Crystal	Symmetry	Case	Method	Remark	Result	expt.
amorphous WO$_{3}$ with an OH density of 4.1 nm⁻², as a model of native W oxide	-	reaction MoOF4 → MoOF3* + F*, supercell area of 1.46 nm²	r2SCAN+rVV10	not checked against measurements; one patch of a glass that a learned potential made; other bonds change too	adsorbed-product state energy with respect to the isolated reactants -0.90 eV	-
(100) crystal plane of beta-phase ZrF$_{4}$, as a surface	-	reaction Zr* + 4 F* + 2 Al(CH3)3(g) → Zr vacancy + ZrF2(CH3)2(g) + 2 AlF(CH3)2(g) at a top Zr atom (originally bonded to 6 F), cell area 1.54 nm²	rev-vdW-DF2//r2SCAN+rVV10	r2SCAN+rVV10 missed its lab check on which materials etch	overall reaction energy, normalized per atom removed 3.13 eV	-
0.25 ML O(hcp)/Ru(0001)-(2×2)	-	B atom (bonded to 3 C, and to O of the surface) of intact adsorbed BMe3, coverage 0.99 × 10¹⁴ cm⁻²	PBEsol ΔSCF on r2SCAN+rVV10 geometries	its lab check passed, but had no case like this	BE(B 1s) relative to the Fermi edge with single-line experimental calibration 188.36 eV	-
nitrogen substituting for oxygen in amorphous indium gallium zinc oxide (In:Ga:Zn = 10:1:1)	-	at an O site originally bonded to In at 2.08 Å, Zn at 2.09 Å, In at 2.11 Å, In at 2.52 Å, Fermi level at the conduction band minimum, against ½N2 and ½O2	HSE06	a learned potential made the glass; not checked against measurements, and a related check on crystals missed; a single hole may be bound too weakly; one site in one model; may include the glass's own relaxation	E$_{f}$ (q = 0) 4.93 eV	-
transition state in the aqueous oxidation of the Si-Si bond of Si(SiH3)2(OH)-SiH3 (a cluster model of silicon) by H2O2 with HF	-	3 further explicit waters, etchant at 1 mol/L, its parts already together, one-step oxidation; at this point: 2 Si-O bonds form, Si-Si breaks, O-O breaks and 3 H transfers	ωB97M-V/SMD//B3LYP-D4	-	Wiberg index of the scissile Si–Si bond to the leaving group 0.70; charge of the central Si in Knizia's intrinsic atomic orbital scheme 0.72 e; intrinsic atomic orbital (IAO) charge of the departing silicon 0.27 e; Wiberg index for the partially formed Si-O bond 0.53	-
amorphous Ga2O3	-	O atom (neighbours Ga at 1.84 Å (which has 4 O), Ga at 1.90 Å (5 O), Ga at 1.91 Å (5 O)), defect-free, quenched sample 1, 1 eV broadening, energy scale calibrated to ZnO's measured peak	r2SCAN with half a core hole	such values missed their lab check; a learned potential made the glass	O K-edge absorption onset at a cross section of 0.25 Mb 533.15 eV; O K-edge XAS centroid (528–548 eV) 539.55 eV; 1st peak energy in O K-XANES (of 3 peaks) 535.9 eV; energy of the 2nd of 3 maxima in the oxygen K-edge X-ray absorption spectrum 538.5 eV; oxygen K-edge NEXAFS peak position (3rd peak out of 3) 541.0 eV	-
elementary step CH$_{3}$CHCH* + * → CH$_{3}$CCH* + H* on Mo(111)	-	-	harmonic transition-state theory on r2SCAN+rVV10//rev-vdW-DF2	the same calculation in rev-vdW-DF2 missed its lab check on barriers	decadic logarithm of the forward rate coefficient in s⁻¹ at 200 °C 11.0; decadic logarithm of the forward rate coefficient in s⁻¹ at 300 °C 11.4; decadic logarithm of the forward rate coefficient in s⁻¹ at 400 °C 11.7; common logarithm of the rate constant of the back reaction in s⁻¹ per site, at 300 °C and unit coverages 3.5	-
Ta(100) substrate with a pseudomorphic Mg coating	-	-	r2SCAN+rVV10	this method missed its lab check on wetting	formation energy per atom of monolayer 1 relative to the unstrained bulk metal (negative = wetting) -0.80 eV; energy cost per atom of growing monolayer 2 from strain-free bulk metal -0.03 eV; energy cost per atom of growing monolayer 3 from strain-free bulk metal 0.01 eV; excess surface energy of the monolayer-covered substrate over the bare substrate, bulk-metal reference -1.17 J m⁻²; −E$_{ads}$ per atom for the first monolayer, relative to free atoms (positive = bound) 2.61 eV; energy per film atom to move the first monolayer from on top of the substrate to just below its top layer 2.63 eV	-
(Mg, Zr)-codoped w-GaN with Mg on 16.7% and Zr on 16.7% of cation sites	-	no applied stress, one SQS realization with cell contents Ga$_{32}$Mg$_{8}$Zr$_{8}$N$_{48}$	r2SCAN+rVV10	not checked against measurements	a 3.287 Å; cell parameter c 5.208 Å	-
(100) crystal plane of beta-phase ZrF$_{4}$, as a surface	-	reaction ZrI* + 3 F* → Zr vacancy + ZrF3I(g) at a top Zr atom (originally bonded to 6 F), cell area 1.54 nm²	r2SCAN+rVV10	not checked against measurements	energy to desorb the etch product 3.38 eV	-
wurtzite AlN with Mg on 12.5% of the cation sites and Hf on 12.5% of the cation sites, with the dopants filling adjacent basal planes in turn	-	stress-free, Al36Mg6Hf6N48 cell	r2SCAN+rVV10	-	average Born dynamical charge of N transverse to the c axis -2.61 e; average Born effective charge of N along the c axis -2.72 e	-
Al$_{2}$O$_{3}$/SiO$_{2}$/Si(001)	-	O atom (bonded to 2 Si at 1.62 to 1.63 Å with an angle of 114°; 1.9 Å into the amorphous SiO2 from the SiO2/Al2O3 interface nearest the channel's upper face) in a stack	r2SCAN ΔSCF on HSE06 geometries	atoms' shifts narrowly missed their lab check; one small model of the interface	O 1s CLS (ref. mean BE inside a-SiO$_{2}$ on the upper channel surface) 0.25 eV	-
ZrRu2	P63/mmc	-	r2SCAN	-	lattice constant a 5.142 Å; cell parameter along the c axis 8.571 Å	a = 5.144, c = 8.504 Å (C14)
gaseous Al(SiH3)Cl	-	name: chloro(silyl)aluminium	ωB97M-V without VV10//ωB97X-D3(BJ)	-	permanent dipole moment (PDM) 1.68 D	-
H transfer to the surface, SiH$_{2}$OC(CH$_{3}$)(CHC(CH$_{3}$)(O))* → SiHOC(CH$_{3}$)(CHC(CH$_{3}$)(O))* + H*, on Cu(111)	-	-	optB88-vdW//rev-vdW-DF2	not checked against measurements	surface reaction energy ΔE, each adsorbate in its own cell 0.15 eV	-
elementary step *MoCl → *Mo + *Cl on the Si-terminated (110) surface of Mo$_{5}$Si$_{3}$	-	-	optB88-vdW//rev-vdW-DF2	the same calculation in rev-vdW-DF2 missed its lab check	activation barrier relative to the adsorbed reactant 1.47 eV	-